DFT results

PBE+D3(BJ) run on Sn3ZnO4 (tin zinc oxide) (space group Pmm2, No. 25), 2D sheet, 2 ML finished: cleavage energy Ecl = 0.45 J m⁻²